r²SCAN predicts that the phosphorus–vacancy complex (P_Si–v_Si) in 4H-CSi (hk configuration on the Si sublattice, M = 3 μB (q = 0) and 2 μB (q = -1), metastable geometry in the 0 charge state) (remark: such energies were too low in their lab check) has a vertical luminescence energy for conduction-band electron capture, initial defect charge 0 of 1.02 eV, a vertical photoionization energy for electron emission from charge state -1 of 1.55 eV, an Eem^vert (h⁺ capture, initial q = -1) of 1.05 eV and a vertical hole photoionization energy of the defect in charge state 0 of 1.59 eV.

DD-r2SCAN predicts that rhodium replacing indium (Rh_In) in bixbyite In2O3 (In site, CN = 6 (O), d_avg = 2.18 Å, M = 1 μB (q = +1), 0 μB (q = 0)) (remark: the host also self-traps holes; such values missed their lab check) has an Eem^vert (h⁺ capture, initial q = 0) of 1.14 eV and a vertical hole photoionization energy of the defect in charge state +1 of 2.57 eV.

DD-r2SCAN predicts that C on Si's site next to Ti on Si's site in beta-Si3N4 (P63/m) (net spin 1 μB at charge +1 and 0 μB at charge 0, in a metastable form at charge +1) (remark: such values missed their lab check) has a vertical luminescence energy for conduction-band electron capture, initial defect charge +1 of 5.38 eV and a vertical hole photoionization energy of the defect in charge state +1 of 1.57 eV.

HISS gives carbon replacing lanthanum (C_La) in hexagonal La2O3 (P-3m1, no. 164) (spin magnetic moments of 1 and 2 μB in charge states -2 and -3, respectively, metastable in charge state -2) (remark: one charge is never the lowest (negative U); the same atoms are lower as another defect; such values missed their lab check) a vertical luminescence energy for conduction-band electron capture, initial defect charge -2 of 0.52 eV and a vertical photoionization energy for electron emission from charge state -3 of 3.24 eV.

r²SCAN gives rhenium replacing aluminum (Re_Al) in alpha-Al2O3 (R-3c, no. 167) (net magnetization 2 μB (q = +2), 3 μB (q = +1)) (remark: such energies were too low in their lab check) a vertical luminescence energy for conduction-band electron capture, initial defect charge +2 of 4.73 eV, a vertical photoionization energy for electron emission from charge state +1 of 6.81 eV, an Eem^vert (h⁺ capture, initial q = +1) of 0.34 eV and a vertical hole photoionization energy of the defect in charge state +2 of 2.42 eV.

HISS gives Nb on Hf's site next to Si on Hf's site in monoclinic HfO2 (P21/c) (net spin 1 μB at charge 0 and 2 μB at charge -1, in a metastable form at charge -1) (remark: the host also self-traps holes; such values missed their lab check) an Eem^vert (h⁺ capture, initial q = -1) of 4.55 eV and a vertical hole photoionization energy of the defect in charge state 0 of 6.53 eV.

HISS predicts that the platinum–oxygen complex (Pt_Si–O_i) in diamond cubic Si (Fd-3m, no. 227) (net magnetization 1 μB (q = +1), 0 μB (q = 0)) (remark: such values missed their lab check) has a vertical luminescence energy for conduction-band electron capture, initial defect charge +1 of 1.08 eV, a vertical photoionization energy for electron emission from charge state 0 of 1.38 eV and a vertical hole photoionization energy of the defect in charge state +1 of 0.34 eV.

HSE06 predicts that Zn on Ti's site in anatase TiO2 (I41/amd) (net spin 1 μB at charge -1 and 0 μB at charge -2) (remark: one charge is never the lowest (negative U); such energies were too low in their lab check) has a vertical luminescence energy for conduction-band electron capture, initial defect charge -1 of 1.08 eV.

HISS predicts that nickel replacing zirconium (Ni_Zr) in monoclinic O2Zr (net magnetization 1 μB (q = +1), 2 μB (q = 0)) (remark: the same atoms are lower as another defect; a lower electronic state was found; such values missed their lab check) has a vertical luminescence energy for conduction-band electron capture, initial defect charge +1 of 3.92 eV.

DD-r2SCAN predicts that iron replacing hafnium (Fe_Hf) in ordered Hf0.5Zr0.5O2 (Pc, no. 7) (net magnetization 6 μB (q = 0), 5 μB (q = -1)) (remark: the same atoms are lower as another defect; the spin is unsure; such values missed their lab check) has a vertical luminescence energy for conduction-band electron capture, initial defect charge 0 of 3.67 eV and a vertical photoionization energy for electron emission from charge state -1 of 6.22 eV.

r²SCAN gives C on N's site next to a vacancy of Al in wurtzite AlN (P63mc) (net spin 0 μB at charge 0 and 1 μB at charge -1, in a metastable form at charge 0) (remark: one charge is never the lowest (negative U); the same atoms are lower as another defect; a lower electronic state was found; such energies were too low in their lab check) a vertical luminescence energy for conduction-band electron capture, initial defect charge 0 of 4.04 eV, a vertical photoionization energy for electron emission from charge state -1 of 4.76 eV, an Eem^vert (h⁺ capture, initial q = -1) of 0.15 eV and a vertical hole photoionization energy of the defect in charge state 0 of 0.87 eV.

HSE06 predicts that the nitrogen–hydrogen complex (N_O–H_i) in monoclinic Ga2O3 (O site, CN = 3 (Ga), d_avg = 1.87 Å, M = 1 μB (q = +1), 0 μB (q = 0), metastable at q = 0) (remark: one charge is never the lowest (negative U); the host also self-traps holes; such energies were too low in their lab check) has an Eem^vert (h⁺ capture, initial q = 0) of 1.52 eV and a vertical hole photoionization energy of the defect in charge state +1 of 3.73 eV.